DFT results

When Bi3SbS6 in P21/m is calculated with DD-r²SCANH with spin-orbit coupling, the theoretical band-gap energy is 1.25 eV.